DFT results

Task: estimate the r²SCAN result for the nearest metal to an H on metal at interstitial H (charge -1) in melt-quenched amorphous InGaZnO4 (quench rate 3 K/ps) (remark: such values missed their lab check, which had only other elements; a learned potential made the glass; most sites include a lasting rearrangement of the glass; most sites probably have a lower form).
Answer: average magnitude of C_Q = e²qQ/h for ¹¹⁵In over 7 sites where the species is In 279 MHz, minimum magnitude of the ¹¹⁵In quadrupolar coupling constant C_Q over 7 In sites 102 MHz, ¹¹⁵In C_Q magnitude (max. of 7 In sites) 470 MHz and 1σ scatter of absolute ¹¹⁵In C_Q values over 7 sites occupied by In 132 MHz